DFT results

At the HSE06+rVV10 on r2SCAN+rVV10 geometries level, single Fe atom on suspended single-layer 1H-MoS2 with one V_S in the top face (where it lands from above, in a periodic sheet of 80 atoms) shows a highest occupied level relative to vacuum on the atom side of -5.44 eV and a LUMO energy referenced to vacuum at the atom-bearing face of -4.50 eV.